Crystal & Symmetry & System & Theory & Remark & Result \\
\hline
[MoO$_2$(C$_3$H$_3$O$_4$)$_2$(H$_2$O)] dissolved in water & - & distorted octahedral, singlet, ligand bound by 3 carboxyl O, protonated at carboxyl O ×2; ligand, in any protonation state: malonate & B3LYP-D4/C-PCM with no outer waters & - & r(O–H) for the most positive H 0.979 Å; vibrational ZPE 433.6 kJ/mol; molybdenum coordination number (CN) 6 \\
a-InGaZnO$_4$ (cooling rate 270 K/ps) & - & O atom (bonded to 2 Ga and 1 Zn at 1.89 to 2.03 Å), defect-free quenched configuration #7 & LAK on r2SCAN geometries & such values missed their lab check; a learned potential made the glass; the sign means little, as η is near 1 & ¹⁷O quadrupolar coupling constant C_Q 4.76 MHz \\
methylated a-SiO$_2$ representing SiOCH, with surface densities of 2.8 nm⁻² for Si-CH$_3$ and 1.4 nm⁻² for OH & - & reaction O-H* + SiMe2(NMe2)2 → O-SiMe2(NMe2)* + HNMe2 (SiMe2(NMe2)2 = bis(dimethylamino)dimethylsilane), 1.45 nm² surface unit cell, gas-phase pressure of 10 Pa & transition-state theory on ωB97M-V//r2SCAN+rVV10 & r2SCAN+rVV10 missed its lab check on sticking probabilities; one patch of a glass that a learned potential made; the slab may have a lower form & log10 of the site-normalized net reaction rate in s⁻¹ at 150 °C, with competing channels neglected 0.1; log10 of the site-normalized net reaction rate in s⁻¹ at 250 °C, with competing channels neglected -0.5; log10 of the site-normalized net reaction rate in s⁻¹ at 350 °C, with competing channels neglected -0.9; log10 of the site-normalized net reaction rate in s⁻¹ at 450 °C, with competing channels neglected -1.2 \\
cubic MgO & Fm$\bar{3}$m, no. 225 & C atom occupying a Mg lattice site, charge state -2, 2 unpaired electrons, off-site C resembling a vacancy-interstitial pair, free-carrier scattering neglected, defect concentration 1 × 10²⁰ cm⁻³ & r2SCAN + T-matrix and Boltzmann transport & this method missed its lab check on dopants that give free carriers; the defect's scattering is probably a little low; leaves out scattering by the defect's spin or reorientation & mean phonon-defect scattering rate at 2 THz (force-constant perturbation only) 48 ns⁻¹; mean phonon-defect scattering rate at 3 THz (force-constant perturbation only) 310 ns⁻¹; mean phonon-defect scattering rate at 4 THz (force-constant perturbation only) 220 ns⁻¹; mean phonon-defect scattering rate at 6 THz (force-constant perturbation only) 280 ns⁻¹; mean phonon-defect scattering rate at 8 THz (force-constant perturbation only) 250 ns⁻¹; mean phonon-defect scattering rate at 12 THz (force-constant perturbation only) 270 ns⁻¹ \\
hexagonal Ru & P6$_3$/mmc, no. 194 & F in an interstitial position, in equilibrium with HF and H$_2$ at 1 bar each, compound phases excluded & r²SCAN & not checked against measurements & common logarithm of the equilibrium F-to-host atom ratio in solid solution at 100 °C -84.6; common logarithm of the equilibrium F-to-host atom ratio in solid solution at 400 °C -49.1; common logarithm of the equilibrium F-to-host atom ratio in solid solution at 800 °C -32.5 \\
a-Ga-Zn-O (cation ratio Ga:Zn = 1:1) & - & O atom (bonded to 2 Ga and 2 Zn; 2.91 Å from the defect) at interstitial H (charge -1; as a hydroxyl; nearest metals Zn at 2.3 Å, Ga at 2.3 Å, Ga at 2.5 Å, Ga at 3.2 Å and Zn at 3.3 Å) & LAK on r2SCAN geometries & such values missed their lab check; a learned potential made the glass; it may ionize in a larger cell; metals trap two of the electrons, and in HSE06 such forms are almost never as stable as charge +1; includes a lasting rearrangement of the glass & ¹⁷O quadrupolar coupling constant C_Q -1.39 MHz \\
H interstitial near the amorphous HfO$_2$/amorphous SiO$_2$ interface & - & depth of 0.5 Å in amorphous SiO$_2$ from interface 2, 1 O neighbor(s) in charge state +1, 1 Si neighbor(s) in charge state -1 & HSE06 & one site in one model & spin-only total magnetic moment of the supercell, charge state -1 0.00 Bohr magnetons; minimum bond length at the H atom (H–Si bond), charge state -1 1.447 Å; IAO atomic charge of H for the defect in charge state -1 -0.17 e \\
the reaction Rh(CH3C(O)CHC(CH2)O)(acac)* → Rh(acac)* + CH3C(O)CHC(CH2)O* on Si-terminated MnP-type RhSi(011) (axes b < a < c) & - & acac: acetylacetonate & harmonic transition-state theory on optB88-vdW//rev-vdW-DF2 & the same calculation in rev-vdW-DF2 missed its lab check on barriers; the surface itself rearranges; the saddle is mainly another motion than the bond's breaking & 200 °C forward rate constant, log10(k/s⁻¹) 10.5; 300 °C forward rate constant, log10(k/s⁻¹) 10.8; 400 °C forward rate constant, log10(k/s⁻¹) 11.0; log10 k$_b$ (s⁻¹ per site, unit coverages) at 300 °C 0.9 \\
β-Si$_3$N$_4$(0001) slab capped with 6.0 NH$_2$/nm² and 6.0 NH/nm² & - & etch step (*N)SiF3 + MeOH(g) → *NH + SiF3(OCH3)(g) (MeOH breaking the last Si-N back bond; once the site has reacted with 2 HF; the site also has a dative bond), in-plane cell area of 1.50 nm² & r2SCAN+rVV10 & this method missed its lab check on barriers; the reference surface relaxed to a lower form & activation barrier relative to the adsorbed reactants 0.94 eV; saddle-point energy relative to the separated-reactant asymptote 0.35 eV; E$_a$,rev (from adsorbed products) 1.41 eV \\
a-In-Ga-O (cation ratio In:Ga = 1:5) & - & O atom (neighbours Ga at 1.85 Å (which has 5 O), In at 2.04 Å (6 O), In at 2.24 Å (6 O)), defect-free quenched configuration #2 & HSE06 ΔSCF on r2SCAN geometries & not checked against measurements; a learned potential made the glass & core-electron binding energy shift ΔCEBE of O 1s from the O mean in the defect-free film -0.88 eV \\
reaction cyclo[CH(O)CHCHCHCH]* → (Cp)* + O* on Rh(111) precovered with 9.9 O per nm² & - & A = 1.01 nm² & harmonic transition-state theory on r2SCAN+rVV10//rev-vdW-DF2 & the same calculation in rev-vdW-DF2 missed its lab check on clean surfaces' barriers; the layer rearranges into a higher form than its reference, and a lower one may exist; the search may have missed a lower arrangement of the layer; the slab's lower magnetic state isn't used & 200 °C forward rate constant, log10(k/s⁻¹) 0.3; 300 °C forward rate constant, log10(k/s⁻¹) 2.7; 400 °C forward rate constant, log10(k/s⁻¹) 4.4; log10 k$_b$ (s⁻¹ per site, unit coverages) at 300 °C -1.5 \\
clean W(110) & - & reaction [C5H4N]* + HfCp2Me2 → Me* + [C5H4N]Hf(C5H5)2Me* (HfCp2Me2 = bis(cyclopentadienyl)dimethylhafnium) at a full inhibitor layer of pyridine (bound by pyridine → C5H4N* + ½ H2; 4.7 per nm²), supercell area of 1.48 nm² & rev-vdW-DF2//r2SCAN+rVV10 & not checked against measurements & ΔE, separated reactants → adsorbed products 1.63 eV \\
gas-phase EI fragmentation SiCl$_3$(NH$_2$) + e⁻ → [SiCl$_2$(NH$_2$)]⁺ + Cl + 2e⁻ & - & - & PBE0-D3(BJ)//ωB97X-D3(BJ) & not checked against measurements & thermochemical reaction threshold ΔE(0 K) 11.72 eV \\
wurtzite GaN & - & defect pair of a N vacancy and H in an interstitial position, μ$_{tot}$(q = +2) = 0 μB, μ$_{tot}$(q = +1) = 1 μB & HISS + one-dimensional multiphonon theory with HSE06 coupling & one charge is never the lowest (negative U); one vibration describes it poorly; from an extrapolated curve; near or past the s-wave limit, so it only shows fast capture; such values missed their lab check badly, and real capture can be far faster & electron capture cross-section σ$_n$ at 300 K via direct multiphonon emission, defect charge q = +2 before capture 2e-12 cm² \\
gaseous CF2BrI & - & name: bromodifluoroiodomethane & r2SCAN-D4//ωB97X-D3(BJ) & - & adiabatic ionisation energy 9.68 eV \\
InF3(01-12) & - & reaction In* + 3 F* + 3 Zn(C2H5)2(g) → In vacancy + In(C2H5)3(g) + 3 ZnF(C2H5)(g) at a top In atom (originally bonded to 6 F), 1.17 nm² cell & rev-vdW-DF2//r2SCAN+rVV10 & r2SCAN+rVV10 missed its lab check on which materials etch & overall reaction energy per atom removed 3.22 eV \\
K adatom on a free-standing 1T-HfSe$_2$ monolayer containing a single top-layer Se vacancy & - & - & r2SCAN+rVV10 & this method missed its lab check; may not be converged & saddle-point energy for passing through, measured from the free-atom limit 2.63 eV; formation energy of the pass-through transition state, referenced to bulk K 3.56 eV; saddle-point energy for permeation through the sheet, relative to an adatom on the pristine sheet 5.30 eV \\
aqueous species Ga(C$_2$H$_6$O$_7$P$_2$)(H$_2$O)$_4$⁺ & - & octahedral, singlet, ligand bound by 2 phosphoryl O, protonated at alcohol O and phosphoryl O ×2; ligand, in any protonation state: 1-hydroxyethane-1,1-diphosphonate & ωB97M-V/SMD//B3LYP-D4 with no outer waters & - & Wiberg bond order from Ga to the ligand's phosphoryl O 0.47; smallest Wiberg bond order among the Ga–OH2 bonds 0.38; largest Ga–O(water) Wiberg bond index 0.39 \\
HN(CH$_3$)$_2$* -> N(CH$_3$)$_2$* + H* on IrSi(011) with Si termination, in the b < a < c setting & - & - & harmonic transition-state theory on RPBE//rev-vdW-DF2 & - & 200 °C forward rate constant, log10(k/s⁻¹) 6.3; 300 °C forward rate constant, log10(k/s⁻¹) 7.5; 400 °C forward rate constant, log10(k/s⁻¹) 8.3; log10 k$_b$ (s⁻¹ per site, unit coverages) at 300 °C 6.8; log₁₀ of the surface reaction probability per collision from the gas phase at 300 °C -2.5 \\
pristine TiN (100) facet & - & surface Ti atom (bonded to 5 N, and to O of the adsorbate; 0.1 Å below the adsorbate-free surface's top heavy atom; one of 2 alike) beside the adsorbed product of the step Ru(dmbd)(CO)3 → Ru(dmbd)(CO)2* + CO* (dmbd = 2,3-dimethylbutadiene), coverage 0.86 × 10¹⁴ cm⁻² & r2SCAN ΔSCF on r2SCAN+rVV10 geometries & its lab check passed, but had no case like this; the product may have lower forms & Ti 2p3/2 chemical shift referenced to the substrate's own Ti 2p3/2 line 0.21 eV; Ti 2p3/2 initial-state shift vs. the substrate line 0.29 eV; final-state component of the Ti 2p3/2 CLS (referenced to the substrate line) -0.08 eV \\
body-centered cubic Nb & - & Nb-vacancy-assisted migration of Nb-site Pt, path: the lowest for long-range travel & r²SCAN & an unconfirmed saddle & diffusion barrier 1.57 eV \\
orthorhombic MoP$_2$ & Cmc2$_1$, no. 36 & r2SCAN cell and atomic positions, with b > c > a & HSE06 & - & ballistic-limit conductance per cross-sectional area, current crossing the (111) plane 0.118 ×10¹⁵ S/m² \\
non-crystalline In–Ga–Zn oxide with [In]:[Ga]:[Zn] = 1:3:2 & - & Ga atom (bonded to 3 O and 1 H; to 4 O without the defect; 1.74 Å from the defect) at an O vacancy holding one H (charge +1; as H on metal; the missing O was bonded to 1 In and 2 Ga; nearest metals Ga at 1.9 Å, Ga at 1.9 Å, In at 2.7 Å, Zn at 3.4 Å and In at 3.5 Å) & r²SCAN & not checked against measurements; a learned potential made the glass; without the cell's charged background, about 0.2 eV higher per unit of positive charge; with the core hole its sign may differ & initial-state Ga 1s core-level shift (CLS) from the mean Ga binding energy in the defect-free film 0.95 eV; initial-state chemical shift of the Ga 1s XPS binding energy from the same atom's defect-free value 0.65 eV \\
aqueous C5HF6O2⁻ & - & singlet; ligand, in any protonation state: hexafluoroacetylacetonate & B3LYP-D4/C-PCM with no outer waters & - & vibrational ZPE 166.1 kJ/mol \\
180° domain wall on the (11$\bar{2}$0) plane in wurtzite AlP & - & armchair inversion domain boundary, +3% biaxial strain perpendicular to the c axis & r2SCAN+rVV10 & - & l$_{av}$(Al), domain interior 2.406 Å; average bond length of Al at the domain wall 2.403 Å; average Al bond length at the saddle point of domain-wall motion 2.395 Å \\
isolated Al atom dissolved in bond-switching-generated amorphous SiO$_2$ of standard density & - & charge state q = 0, arithmetic mean over cells & HSE06 on r2SCAN geometries & not checked against measurements; the glass is a bond-switching model & effective migration barrier over 10 Å, measured from the lowest site 2.64 eV \\
interstitial Cl in amorphous Ga-Zn oxide (Ga:Zn = 5:1) & - & at a site where it rests at charge -1 as a chloride ion, with Cl bonded to Ga at 2.28 Å, Ga at 2.60 Å, Fermi level at the conduction band minimum, against ½Cl2 & DD-PBE0 & a learned potential made the glass; not checked against measurements; one site in one model & E^f (q = -1) -1.67 eV \\
NiAl & Pm-3m & In on Al's site, rich limits set by the pure elements or spontaneous vacancies, ignoring other compounds & r²SCAN & not checked against measurements & defect formation energy of dissolved In, Ni-rich chemical potentials, bulk In reference 0.26 eV; defect formation energy of dissolved In, Al-rich chemical potentials, bulk In reference 1.32 eV \\
monoclinic Ga$_2$O$_3$ & - & defect pair of a N atom occupying an O lattice site and an O vacancy, ground-state structure at each charge state q & HSE06 & not checked against measurements & formation energy relative to the unstrained crystal at -1.5% hydrostatic volume strain, charge -1, Fermi energy at the valence band edge 14 meV; formation energy relative to the unstrained crystal at +1.5% hydrostatic volume strain, charge -1, Fermi energy at the valence band edge -23 meV; change in defect formation energy at -2% biaxial strain in the (001) plane for charge state -1, with the Fermi level at the VBM -55 meV; change in defect formation energy at +2% biaxial strain in the (001) plane for charge state -1, with the Fermi level at the VBM -76 meV; formation energy relative to the unstrained crystal at -1% strain under [100] uniaxial stress, charge -1, Fermi energy at the valence band edge 68 meV; formation energy relative to the unstrained crystal at +1% strain under [100] uniaxial stress, charge -1, Fermi energy at the valence band edge -74 meV \\
Al_Ti in the Ti$_3$AlC(001)/m-HfO$_2$(001)/Ti$_3$AlC(001) stack & - & electrode surface layer at interface 1, site coordination 4 Al + 1 C + 1 O, 7.5×10¹³/cm² & PBEsol & one site in one model; not checked against measurements & ΔH$_f$ at the electrode Fermi level vs. fcc Al and hcp Ti 1.11 eV \\
gas-phase reaction Zn(NH2)(NMe2) → Zn(NH2) + NMe2 & - & - & PBE0-D3(BJ) & - & R(Zn-N_LG) in the reactant, LG = leaving group 1.791 Å; total Wiberg-Mayer bond order to the dissociating ligand 0.52; compliance-based force constant of the bond that breaks 366 N/m; q$_{Bader}$(leaving ligand) in the reactant -0.54 e; electronic dissociation energy to unrelaxed fragments 291 kJ/mol \\
MoHCp(CO)3 adsorbed on Mo(110) & - & - & optB88-vdW//rev-vdW-DF2 & the same calculation in rev-vdW-DF2 missed its lab check on binding energies; some starts fell apart, so it may be short-lived & G$_{ads}$ (harmonic), 10 Pa, 200 °C -3.67 eV; G$_{ads}$ (harmonic), 10 Pa, 300 °C -3.33 eV; G$_{ads}$ (harmonic), 10 Pa, 400 °C -2.99 eV \\